Simulation summary

A Ga atom (bonded to 4 O; 2.02 Å from the defect) at an O vacancy (charge +2; the missing O was bonded to 2 Ga and 1 Zn; nearest metals Ga at 1.8 Å, Ga at 2.0 Å, Zn at 2.3 Å, Zn at 3.0 Å and Zn at 3.7 Å) in a-InGaZnO<sub>4</sub> (low density, 5.24 g/cc) was studied in r²SCAN (remark: not checked against measurements; a learned potential made the glass; includes a lasting rearrangement of the glass; without the cell's charged background, about 0.2 eV higher per unit of positive charge; with the core hole its sign may differ), where its Ga 1s BE shift (initial state only) vs. mean Ga BE of the defect-free film equals -0.03 eV and its Ga 1s binding energy shift in the initial-state approximation, relative to the same atom without the defect equals -0.09 eV.
A Ga atom (bonded to 4 O; 2.68 Å from the defect) at interstitial H (charge -1; as H on metal; nearest metals Ga at 1.5 Å, Ga at 2.7 Å, Ga at 2.9 Å, Ga at 3.1 Å and Ga at 3.4 Å) in Ga<sub>2</sub>O<sub>3</sub> in the amorphous phase was studied in r²SCAN (remark: not checked against measurements; a learned potential made the glass; usually not the lowest form at this charge; without the cell's charged background, about 0.2 eV higher per unit of positive charge; with the core hole its sign may differ), where its Ga 1s BE shift (initial state only) vs. mean Ga BE of the defect-free film equals 0.17 eV and its Ga 1s binding energy shift in the initial-state approximation, relative to the same atom without the defect equals -0.04 eV.